Calculated properties

[B2GP-PLYP-D3(BJ)//ωB97X-D3(BJ)] dissociation of BH3(PH3) into BH2(PH3) and H in the gas phase (remark: not checked against measurements): bond dissociation energy at 0 K = 3.84 eV